Calculated properties

Compound; Symmetry; Functional; Lattice constant a [Å]; Lattice constant b [Å]; Lattice constant c [Å]; Β of the conventional cell [°]
Co3VAlO6; Cm; PBE+U; 5.466; 3.295; 14.09; 97.00